Calculations on a (110)-oriented surface of disilver trioxide (Fdd2) (16.2 Å thick layer) with PET-MAD-S 1.6 (machine-learned potential) yield a surface energy of 1.58 J/m^2.
Calculations on a (100)-oriented surface of Sn5AgSb4 (I4/mmm) (9.0 Å thick layer) with HISS (remark: doubtful: it includes the strain energy of another functional's geometry) yield a surface energy of 0.37 J/m^2.